compound & space group & method & net moment [μB/atom] \\
\hline
AlSb3O6 & #36 & HSE06 & 0.00 \\